Calculated properties

## HfO2 covered by largely disordered Al3Pb
r2SCAN with HSE06 band edges results
remark: a learned potential made the glass; doubtful
p-type Schottky barrier height: 4.34 eV

## R-3c TeO3(11-20) on Fm-3m Rb2TeCl6(110)
r2SCAN+rVV10 results
ideal work of separation (W_sep): 0.67 J m-2
smallest cross-interface atomic separation: 2.38 Å
interface dipole: 2.69 eV

## Fm-3m Ni(100)/Fm-3m LiF(100) contact
r2SCAN+rVV10 with HSE06 band edges results
remark: this method failed a lab check: a barrier's change between two metals on one substrate
n-type Schottky barrier height: 5.92 eV
p-type Schottky barrier height: 5.93 eV

## I-42d CdSiAs2(110) on top of P-3m1 CaCd2P2(10-11)
r2SCAN+rVV10 results
ideal work of separation (W_sep): 0.52 J m-2
smallest cross-interface atomic separation: 2.30 Å
interface dipole: 0.86 eV

## Ir(001) on HfSiO4(101) (zircon structure)
r2SCAN+rVV10 results
remark: this method failed a lab check: a work of adhesion's change between two substrates
separation work: 1.87 J m-2
adhesion work (no more than twice the surface energy of the metal): 1.87 J m-2
Young contact angle θY: 118 °

## GaGeTe on InSe
r2SCAN+rVV10 results
interface binding energy: 12.08 meV/Å^2
van der Waals gap: 3.659 Å
interface dipole: -0.123 eV

## amorphous In2O3 on GaN
r2SCAN with hybrid band edges results
remark: a learned potential made the glass; this method failed a lab check: barrier for electrons
conduction-band offset (insulator minus the semiconductor): -1.885 eV
experiment: In2O3 on GaN: Schottky barrier for electrons 0.63 eV (298 K, Sn-doped In2O3 (ITO) contact, deposited without oxygen flow, ideality factor 2.10, I-V)

## Pnnm PtGe2(110) on top of Fm-3m SrF2(110)
r2SCAN+rVV10 results
smallest cross-interface atomic separation: 2.26 Å
interface dipole: 1.57 eV

## Al0.375Ga0.625P0.0625Sb0.9375/CdSe heterojunction, pseudomorphic on InAs(110)
HSE06 + SOC results
remark: this method failed a lab check: barrier for electrons
conduction-band offset (second layer minus the first layer): -1.012 eV

## I4/mmm La2BiO2(103) on top of I-42d CuAlTe2(110)
r2SCAN+rVV10 results
remark: this method failed a lab check: work of separation
ideal work of separation (W_sep): 0.77 J m-2

## amorphous Hf0.8Zr0.2O2 on GaN
dielectric-dependent PBE0 results
remark: a learned potential made the glass
calculated insulator band gap: 6.065 eV

## Fm-3m LaP(100) on P42/mnm MgF2(100)
r2SCAN+rVV10 results
ideal work of separation (W_sep): 0.45 J m-2
smallest cross-interface atomic separation: 2.56 Å
interface dipole: -0.33 eV

## Al2O3 covered by InSi3
r²SCAN results
remark: a learned potential made the glass; this method failed a lab check: effective work function on HfO₂
effective workfunction Φ_eff: 4.125 eV

## Rh2Sn on InGaP2(001)
r²SCAN results
interfacial energy σ: 0.24 J m-2

## I23 Bi12SiO20(110) on Fd-3m Si(111)
r2SCAN+rVV10 with HSE06 band edges results
valence-band offset (film minus the substrate): -1.81 eV

## Pm-3m HoRh(110) on top of Cmcm InVO4(001)
r2SCAN+rVV10 results
remark: this method failed a lab check: work of separation
ideal work of separation (W_sep): 2.67 J m-2

## I41/a SrAu2O4(112) on top of C2/c Y2SiO5(20-1)
r2SCAN+rVV10 results
ideal work of separation (W_sep): 0.99 J m-2
smallest cross-interface atomic separation: 1.97 Å
interface dipole: 0.92 eV

## Mo(110)/ZrO2-ended BaZrO3(001) interface
r2SCAN+rVV10 results
interlayer distance at the interface: 1.79 Å

## 1L-α-In2Se3 (octahedral In down) on a Pd(100) electrode
r2SCAN+rVV10 with HSE06 band edges results
remark: the sheet didn't stay whole; this method failed a lab check: a barrier's change between two contacts, against spectra
n-type Schottky barrier height: -0.123 eV
p-type Schottky barrier height: 1.661 eV

## CuAu(101)/Pb-ended PbTiO3(100) interface
r2SCAN+rVV10 with HSE06 band edges results
n-type Schottky barrier height: 1.60 eV

## Mo(110) on Sr-ended SrZrO3(101) (orthorhombic perovskite structure)
r2SCAN+rVV10 results
remark: this method failed a lab check: a work of adhesion's change between two substrates
separation work: 1.09 J m-2
adhesion work (no more than twice the surface energy of the metal): 1.09 J m-2
Young contact angle θY: 133 °

## W(110)/LaGaO3(100) interface
r2SCAN+rVV10 with HSE06 band edges results
remark: the interface didn't stay intact
n-type Schottky barrier height: 1.57 eV

## Fm-3m Co2MnSn(110)/F-43m BAs(110) contact
r2SCAN+rVV10 with HSE06 band edges results
remark: this method failed a lab check: a barrier's change between two metals on one substrate
n-type Schottky barrier height: 1.26 eV
p-type Schottky barrier height: 0.50 eV

## ZnTe(001)/Hf3Si2 interface
r²SCAN results
interfacial energy σ: 0.59 J m-2

## CuAu(101)/SnO2(101) interface
r2SCAN+rVV10 results
interlayer distance at the interface: 1.71 Å

## Ta(110)/BaF2(110) interface
r2SCAN+rVV10 with HSE06 band edges results
n-type Schottky barrier height: 2.52 eV

## W_Ni at the NiSi0.5Ge0.5(10-1)/Si0.5Ge0.5(111) interface, 1.88·10¹⁴ at./cm²
HSE06 results
remark: a nearly equal site gives another shift; an idealized interface; the same calculation in r2SCAN failed its lab check
ΦBn: 0.55 eV
hole Schottky barrier height: 0.37 eV

## Si(110)/Gd3Si5 interface, with Sr segregation
r²SCAN results
interfacial energy σ: 0.60 J m-2

## Tl(0001) on HfO2(−111) (baddeleyite structure)
r2SCAN+rVV10 with HSE06 band edges results
n-type Schottky barrier height: 1.47 eV

## diamond(100)/Ta3B4 interface
r2SCAN with HSE06 band edges results
remark: this method failed its lab check
n-type Schottky barrier height: 4.38 eV
p-type Schottky barrier height: 0.91 eV

## Re(0001)/V2O5(001) interface
r2SCAN+rVV10 with HSE06 band edges results
remark: the interface didn't stay intact
n-type Schottky barrier height: 0.22 eV

## F-terminated diamond(110)/AuCu3 interface
r²SCAN results
interfacial energy σ: -3.58 J m-2